Calculated properties

When MnGa4 (Im-3m) is calculated with r2SCAN, the mean atomic volume is 17 Å^3/atom.